Simulation summary

- amorphous-phase Al2O3 with a clean, unfunctionalized surface, etch step COF2(g) → COF (on 1 Al and 1 O) + F (on 1 Al), with the surface's O-Al parted (COF2 breaking its C-F bond), simulation cell of 1.11 nm²: r2SCAN+rVV10 (remark: one patch of a glass that a learned potential made; the saddle covers only a later part of the step; charges from the smooth valence density) combined Bader charge at the saddle point of the atoms originally in the gas phase -0.34 e
- hexagonal rhenium [P6_3/mmc], suspended (0001)-oriented film, 0.22 nm in thickness,, number of atomic layers N = 1: PBEsol on rescaled r2SCAN geometries (remark: not checked against measurements; the relaxation wasn't fully converged) energy ΔE above the bulk crystalline phase (T = 0 K) 3.251 eV atom⁻¹, (E − E_bulk)/A at 0 K (A the nominal surface area) 3.98 J m-2
- α-cristobalite SiO2(101) with 4.9 single silanols per nm², band of the Si-O stretch of OH bonded to Si (mixed with the motion of the slab's own bonds; the lower in wavenumber of 2 such; 2 modes per cell) at the reacting site after the step O-H* + Si(nPr)(OMe)3 → O-Si(nPr)(OMe)2* + MeOH, 1.6 nm² cell: r2SCAN+rVV10 (remark: such values missed their lab check in r2SCAN+rVV10; the product may have lower forms) harmonic freq. (intensity-weighted avg.) 907 cm^-1, harmonic vibrational frequency upon H-to-D isotopic substitution 915 cm^-1
- reaction of adsorbed cyclo[CCH2CH2CHCHCH2CH2CH] with adsorbed O to adsorbed cyclo[CCH2CH2CHCHCH2CHCH] and OH on Rh(100): harmonic transition-state theory on optB88-vdW//rev-vdW-DF2 (remark: the same calculation in rev-vdW-DF2 missed its lab check on barriers) log10(kf/s⁻¹) at 200 °C, per site at unit coverages 2.3, log10(kf/s⁻¹) at 300 °C, per site at unit coverages 4.1, log10(kf/s⁻¹) at 400 °C, per site at unit coverages 5.4, base-10 logarithm of the per-site reverse rate constant in s⁻¹ at 300 °C and unit coverages -0.6
- α-quartz GeO2 [P3121], Au on Ge's site: r2SCAN meta-GGA (remark: this charge state isn't settled) nearest-neighbor Au-O distance (charge state +2) 1.90 angstrom, off-center displacement of Au (charge state +2) 1.05 angstrom, nearest-neighbor Au-O distance (charge state +1) 1.97 angstrom, off-center displacement of Au (charge state +1) 1.43 angstrom
- hexagonal titanium [P6_3/mmc], He interstitial at the (0001) I2 stacking fault: RPBE on r2SCAN geometries (remark: not checked against measurements) segregation energy at the lowest-energy site in the fault (negative = bound) -0.429 eV
- aqueous cleavage of the Si-B bond of SiF3-BH3⁻ (a cluster model of boron-doped silicon) by F⁻, extra explicit waters: 3, etchant: 1 M, mechanism: associative: ωB97M-V/SMD//B3LYP-D4 (remark: this method missed its lab check; continuum solvation is poor at so high a charge) Gibbs free energy of the product complex relative to the separated reactants at 25 °C -68.5 kJ/mol
- amorphous InGaZnO4 surface carrying 6.9 × 10¹⁴ OH/cm², band of the umbrella of CH3 bonded to C (2 modes per cell) at the reacting site before the step O-AlMe(OiPr)* + H2O → O-Al(OH)(OiPr)* + CH4 (earlier: AlMe2(OiPr) monomer binds at O-H and loses Me as CH4), in-plane cell area of 1.2 nm²: r2SCAN+rVV10 (remark: not checked against measurements; one small patch, and a learned potential made the glass) per-cell infrared absorption intensity for light polarized normal to the surface 5.6 km/mol
- second transition state in the aqueous oxidation of the Si-Si bond of Si(NH2)3-SiH3 (a cluster model of silicon-rich nitride) by HO2⁻, 3 further explicit waters, etchant at 1 mol/L, multistep oxidation; at this point: Si-O forms, Si-Si breaks and O-O breaks: B3LYP-D4/C-PCM internuclear distance of the scissile Si–Si bond to the leaving group 2.535 angstrom, absolute value of the imaginary frequency 336 cm^-1
- AlH3(N(CH3)3)* → AlH2(N(CH3)3)* + H* on Mo(110) precovered with 10.7 F per nm², in-plane cell area 1.12 nm²: rev-vdW-DF2 (remark: the layer has a lower arrangement that the search missed; the layer rearranges into a higher form than its reference, and a lower one may exist) Al-H separation at the saddle point for the dissociating bond 2.35 angstrom, modulus of the imaginary harmonic frequency of the transition structure on a rigid slab 285 cm^-1, transition-state net Bader charge of the adsorbate 0.30 e, zero-point energy correction to the forward activation energy -0.05 eV
- Ta48Al12N40 in the amorphous state, melt-and-quench method: LDA on PBEsol geometries (remark: a learned potential made the glass) total DOS per atom at the Fermi energy 0.38 states/(eV atom)
- tetragonal molybdenum disilicide [I4/mmm], B interstitial, most favorable B site, 4 Si + 4 Mo coordination, μ_B = μ(α-rhombohedral B): r2SCAN meta-GGA (remark: not checked against measurements) solution energy without ZPE correction 2.08 eV
- an α-In2Se3-type monolayer of Ga2SeTe2 (Te-Ga-Se-Ga-Te from the bottom), relaxed from a polar start, fourfold metal below and sixfold above: DFT (PBEsol) (remark: not checked against measurements; another form is lower than the polar one) VB edge position relative to E_vac on the upper side -5.385 eV, conduction band edge with respect to the vacuum level above the slab -4.811 eV
- HfZrO4 [Pc], Y on Zr's site next to a vacancy of O, on the O site with 1 Hf + 2 Zr neighbours at a mean 2.11 Å, net spin 1 μB at charge 0 and 0 μB at charge -1, in a metastable form at charge -1: HISS (remark: the pair isn't bound at some charges; the host also self-traps holes; such values missed their lab check) FWHM at 0 K of the luminescence from hole capture by a centre of charge -1 0.51 eV
- wurtzite zinc(II) oxide, Au-for-Zn substitution, net magnetization 0 μB (q = +1), 1 μB (q = 0): DD-r2SCAN ΔQ (+1/0) 7.05 amu^½ Å, maximum ionic displacement between the +1 and 0 charge states 0.90 angstrom
- monoclinic HfO2(-111) hydroxylated to 2.3 terminal OH/nm² and 2.3 bridging OH/nm², reaction O-H* + BCl3 → O-BCl2* + HCl (first ligand exchange), in-plane supercell area of 1.31 nm²: transition-state theory on rev-vdW-DF2//r2SCAN+rVV10 (remark: r2SCAN+rVV10 missed its lab check on barriers; a higher saddle may lie on the way; other bonds change too; the products lie above the transition state; the saddle may be that of another motion) log10 of the rate constant (s⁻¹) for reaction from the adsorbed state at 100 °C 5.3, log10 of the rate constant (s⁻¹) for reaction from the adsorbed state at 200 °C 7.2, log10 of the rate constant (s⁻¹) for reaction from the adsorbed state at 300 °C 8.5, log10 of the rate constant (s⁻¹) for reaction from the adsorbed state at 400 °C 9.4
- cubic rocksalt (B1) GaN with lithium and titanium substituting 2.08% and 4.17% of the cations, respectively, zero stress, one Ga45Ti2LiN48 special quasirandom structure (SQS): r2SCAN+rVV10 (remark: not checked against measurements) a-axis lattice parameter 4.213 angstrom
- diamond-cubic germanium [Fd-3m], substitutional Zr dopant, uncharged defect, zirconium relaxed away from the ideal site: HSE06 (partly with r2SCAN force constants) + T-matrix (remark: not checked against measurements; from a small supercell, whose images affect the defect strongly) lowest resonant phonon-scattering frequency, sharp or broad, from the scattering phase shifts 2.2 THz
- a-InGaO (In:Ga = 1:2), In atom (with a share of the trapped electrons; neighbours O at 2.10, 2.38 and 2.54 Å; nearest metal Ga at 3.04 Å; 2.52 Å from the defect) at an O vacancy holding one H (charge -1; as H on metal; the missing O was bonded to 1 In and 3 Ga; nearest metals Ga at 1.7 Å, Ga at 1.9 Å, Ga at 2.2 Å, In at 2.5 Å and Ga at 3.4 Å): r2SCAN meta-GGA (remark: such values missed their lab check, which had only other elements; a learned potential made the glass; it may ionize in a larger cell; metals trap two of the electrons, and in HSE06 such forms are almost never as stable as charge +1) ¹¹⁵In NMR quadrupolar coupling parameter C_Q -394 MHz, ηQ 0.34
- reaction [CeF4(H2O)3]⁻(aq) ⇌ [CeF4(OH)(H2O)]²⁻(aq) + H2O + H⁺(aq): PBE0-D3(BJ)/SMD//B3LYP-D4 with no outer waters and a literature proton hydration energy (remark: the same calculation in ωB97M-V/SMD missed its lab check; the method's mean absolute error on like measurements is 4.1 log units) pK_a at 25 °C 16.2
- cubic scandia [Ia-3], Mg-Mg pair (Mg_{Sc}–Mg_{Sc}), charge 0, on the Sc site with 6 O at 2.08 to 2.16 Å and the Sc site with 6 O at 2.12 Å, atom: O with 1 O at 1.53 Å, 2 Mg at 2.04 to 2.34 Å and 1 Sc at 2.29 Å, 2.0 Å from the defect: HSE06 ΔSCF on r2SCAN geometries (remark: such values missed their lab check) change in oxygen 1s binding energy from its perfect-crystal value 2.45 eV
- bare GaAs(111)B-(2×2), reaction H2S(g) → SH* + H* (dissociative adsorption) at two atoms of one trimer (bare As and bare As), A = 1.66 nm² per surface cell: ωB97M-V//r2SCAN+rVV10 (remark: not checked against measurements) energy of adsorption before reaction, with negative values for bound states -0.23 eV
- amorphous In-Ga-Zn-O (In:Ga:Zn = 1:4:1), O atom (bonded to 1 In and 2 Ga; 2.47 Å from the defect) at an O vacancy holding one H (charge +1; as H on metal; the missing O was bonded to 1 In and 3 Ga; nearest metals Ga at 1.9 Å, Ga at 2.1 Å, Ga at 2.5 Å, In at 2.5 Å and Ga at 3.2 Å): r2SCAN meta-GGA (remark: such values missed their lab check; a learned potential made the glass) ¹⁷O C_Q 5.57 MHz, ηQ 0.39
- 4H-silicon carbide, Si-Si pair (Si_{C}–Si_{C}), ground-state configuration in each charge state: r2SCAN meta-GGA (remark: not checked against measurements) relaxation volume for q = +2, EF at the VBM 27.4 Å³, V_rel (q = +2, EF = CBM) 28.1 Å³, gradient of formation energy against tensile biaxial strain, (001) plane, charge +2, p-type limit (EF at VBM) -619 meV/%, strain derivative of the defect formation energy for uniaxial stress along [100] (tensile strain positive), charge state +2, EF at the VBM, minimum over defect orientations -353 meV/%, upper limit over orientations of the formation energy vs. tensile strain slope, uniaxial stress along [100], charge +2, Fermi energy at the valence band edge -37 meV/%